{"formula": "SnAlS2", "sg": "I4/mcm", "xc": "PBEsol", "formation energy [eV/atom]": -0.73}
{"formula": "scheelite-type ZrGeO4", "xc": "r2SCAN", "εs": 17.1}
{"formula": "Pb3SnSTe2Se", "sg": "Pm", "xc": "LDA", "remark": "doubtful: the gap is so narrow that the bands may be inverted", "electron effective mass [m0]": 0.40}
{"formula": "BaKSF", "sg": "P4/nmm", "xc": "r2SCAN+D4", "remark": "without LO-TO splitting", "top zone-centre optical mode [cm^-1]": 304}
{"formula": "TiSnS3Se", "sg": "Pm", "case": "at 8 GPa", "xc": "OFR2", "N(E) within ~0.2 eV of EF [states/eV per atom]": 0.217}
{"formula": "RhTa5", "sg": "C2/m", "xc": "MS1", "mean atomic volume [Å3/atom]": 16.9}
{"formula": "Sr6AsN", "sg": "C2/m", "xc": "PBEsol", "N(E) within ~0.2 eV of EF [states/eV per atom]": 0.824, "G_Hill [GPa]": 11.29, "Hill-averaged Young's modulus [GPa]": 28.41, "νH": 0.258, "longitudinal sound speed in the polycrystalline material [km s⁻¹]": 3.213, "isotropic aggregate VS [km s⁻¹]": 1.835}
{"formula": "GaRh2CaSi", "sg": "I4mm", "case": "P = 15 GPa", "xc": "HISS+SOC", "mean atomic volume [Å3/atom]": 15.6}
{"formula": "Cd2BeS2Te", "sg": "I-4m2", "xc": "PBEsol", "hole effective mass (harmonic mean over directions) [m0]": 0.444, "G_Hill [GPa]": 17.64, "Hill-averaged Young's modulus [GPa]": 48.30, "elastic constant C11 [GPa]": 94.96, "elastic constant C12 [GPa]": 35.13}
{"formula": "Ba3Ta2O8", "sg": "R-3m", "xc": "r2SCAN+D3(BJ)", "remark": "doubtful: it includes the strain energy of another functional's geometry", "formation energy [eV/atom]": -3.26}
{"formula": "TlCdInBr6", "sg": "P312", "xc": "PBEsol", "mean atomic volume [Å3/atom]": 33.7}
{"formula": "Sn2Ag3Pd3", "sg": "P-6m2", "xc": "r2SCAN", "N(E) within ~0.2 eV of EF [states/eV per atom]": 0.402}
{"formula": "BeH2", "sg": "I-42d", "case": "-3.6% [100] uniaxial strain", "xc": "r2SCAN", "E_strain [meV per atom]": 2.236, "applied uniaxial stress (σ > 0 for tension) [GPa]": -2.184}
{"formula": "Hf3Co4Zn", "sg": "R-3m", "xc": "r2SCAN+rVV10", "mean atomic volume [Å3/atom]": 14.5}
{"formula": "ordered Zn0.75Cd0.25S0.25Se0.5Te0.25", "sg": "Pm", "xc": "r2SCAN", "mean atomic volume [Å3/atom]": 24.8}
{"formula": "MnV3Ta2", "sg": "R-3m", "case": "at the lattice parameters of Zr2V3Mn", "xc": "HSE06", "N(E) within ~0.2 eV of EF [states/eV per atom]": 0.350}
{"formula": "Zr2O", "sg": "P-3m1", "xc": "r2SCAN", "N(E) within ~0.2 eV of EF [states/eV per atom]": 0.280, "mean carrier speed at the Fermi energy [10⁵ m/s]": 5.913, "G_Hill [GPa]": 97.21, "Hill-averaged Young's modulus [GPa]": 245.4, "elastic constant C11 [GPa]": 311.1, "elastic constant C12 [GPa]": 90.53}
{"formula": "SnAg5", "sg": "R32", "case": "(10-10) plane strained biaxially by +2.4%", "xc": "vdW-DF-cx", "mean atomic volume [Å3/atom]": 18.6}
{"formula": "Zn2Cd4Se5Te", "sg": "P3m1", "case": "P = 1 GPa", "xc": "r2SCAN", "minimum optical phonon frequency ω_min at the Γ point (imaginary modes negative) [cm^-1]": 20.90}
{"formula": "SrCaZnGa", "sg": "F-43m", "xc": "PBEsol", "ρ [g/cm^3]": 4.228, "mean distance to the closest neighbouring atom [Å]": 3.224, "length of lattice vector a [Å]": 7.446, "average distance from the Zn site to its 8 nearest neighbors [Å]": 3.224}
{"formula": "Ca2RuZn3", "sg": "R-3m", "xc": "LDA", "N(E) within ~0.2 eV of EF [states/eV per atom]": 0.553}
{"formula": "ordered AlP0.5Sb0.5", "sg": "R3m", "xc": "r2SCAN", "mean atomic volume [Å3/atom]": 24.7}
{"formula": "Ag2Pt5Pd", "sg": "Immm", "case": "-1.6% [001] uniaxial strain", "xc": "r2SCAN", "N(E) within ~0.2 eV of EF [states/eV per atom]": 0.870, "E_strain [meV per atom]": 1.687, "applied uniaxial stress (σ > 0 for tension) [GPa]": -2.199}
{"formula": "Ti2GeO", "sg": "R3m", "xc": "PBEsol+DMFT", "largest local d moment surviving at long times in the paramagnet [μ_B]": 0.198, "largest instantaneous d-shell magnetic moment [μ_B]": 1.602, "QP mass enhancement": 1.258}
{"formula": "SnHfGe2O8", "sg": "Cmmm", "xc": "OFR2", "remark": "doubtful: it includes the strain energy of another functional's geometry", "formation energy [eV/atom]": -2.14}
{"formula": "ordered Mg0.25Cd0.75S0.5Se0.5", "sg": "R3m", "case": "at the lattice parameters of MgPb3S2Se2", "xc": "PBEsol", "remark": "without LO-TO splitting", "top zone-centre optical mode [cm^-1]": 249}
{"formula": "GaAl2N3", "sg": "Imm2", "case": "at 5 GPa", "xc": "r2SCAN", "εs": 8.3}
{"formula": "monoclinic NO2", "sg": "P21/c", "xc": "PBEsol+D3", "calculated energy band gap [eV]": 2.36}
{"formula": "Ag2Ba2Se3", "sg": "C2/m", "xc": "r2SCAN", "mean atomic volume [Å3/atom]": 28.7}
{"formula": "ZnPtV6", "sg": "Pm-3", "xc": "r2SCAN", "remark": "doubtful: the average over energy may be far from the value at the Fermi level itself, and can even change the other way", "N(E) within ~0.2 eV of EF [states/eV per atom]": 1.144}
{"formula": "CsSrH2F", "sg": "P4/mmm", "case": "+3% biaxial strain in the (001) plane", "xc": "LDA", "remark": "without LO-TO splitting", "top zone-centre optical mode [cm^-1]": 1001}
{"formula": "Sn4AgAu", "sg": "P2/m", "xc": "HSE06", "N(E) within ~0.2 eV of EF [states/eV per atom]": 0.388}